With DFT (r2SCAN), we obtain for a Ga–F defect pair (Ga(Si)–F(C)) in 4H-silicon carbide (4H, q = 0, Si site with 4 C at 1.89–1.90 Å and C site with 4 Si at 1.89 Å) (remark: such values missed their lab check) an initial-state C 1s binding-energy shift from the perfect crystal (mean over 2 atoms 2.2 Å from the defect's centre) of -0.29 eV, an initial-state Si 2p binding-energy shift from the perfect crystal (one atom 2.6 Å from the defect's centre) of 0.77 eV, an initial-state C 1s binding-energy shift from the perfect crystal (one atom 2.7 Å from the defect's centre) of -0.07 eV, an initial-state Si 2p binding-energy shift from the perfect crystal (mean over 2 atoms 2.7 Å from the defect's centre) of 0.08 eV, an initial-state Si 2p binding-energy shift from the perfect crystal (one atom 2.9 Å from the defect's centre) of -0.04 eV and an initial-state C 1s binding-energy shift from the perfect crystal (mean over 2 atoms 3.1 Å from the defect's centre) of -0.05 eV.